First-principles data

In0.75Ga6.25Te10 (R32), random alloy
functional: r2SCAN+rVV10
mixing energy per atom (ΔE_mix): 2.4 meV/atom
symmetric Margules parameter W: 0.061 eV per shared site
density ρ: 5.49 g/cm^3
relative volume deviation from Vegard's law: 0.1 %

InSbSe₃(102) surface (#62), terminated by Se over InSbSe, from the bulk band edges
functional: r2SCAN+rVV10
ionization energy: 5.91 eV

InSb₂S₄Cl (#12), Mn_In
functional: r2SCAN+rVV10 with HSE06 band edges
N_unpaired (q = +1): 3
N_unpaired (q = 0): 4
N_unpaired (q = -1): 5

RbH2PO2 (Pnma), (001) surface, ending in 2 H over Rb, from the bulk band edges
functional: HSE06 hybrid DFT
CBM depth below vacuum: -0.22 eV

WMoSe₄ (#35), Moᵢ
functional: r2SCAN+rVV10 with HSE06 band edges
ZPL position for hole capture by a center of charge 0: 1.01 eV
lattice relaxation energy for hole capture by the 0 charge state: 0.19 eV
photoluminescence peak energy for radiative recombination of a valence-band hole with the defect in charge state 0: 0.82 eV
PL FWHM (300 K, hole capture, initial charge 0): 0.24 eV

AgCuCrF6 (C2/c), (11-1) surface, ending in half a plane of Ag over F and Cu
functional: r2SCAN+U
unoccupied surface-state position below the conduction band edge: 0.59 eV
mean in-plane tensile surface stress: 0.0 N/m

Ag2BeSnSe4 (I-4), Ag vacancy, site 2a at 0 0 0
functional: DD-RSH-CAM
E(0/1-) - E_VBM: 0.06 eV
E_CBM - E(0/1-): 1.71 eV

4M-YSeF, S_F, 2e site, x = 1.02, y = 0.25, z = 0.55, in the growth limit that most favours the defect
functional: r2SCAN with HSE06 band edges
formation energy (charge +1, Fermi level at VBM): 1.45 eV
formation energy (charge 0, Fermi level at VBM): 1.53 eV
formation energy (charge -1, Fermi level at VBM): 2.40 eV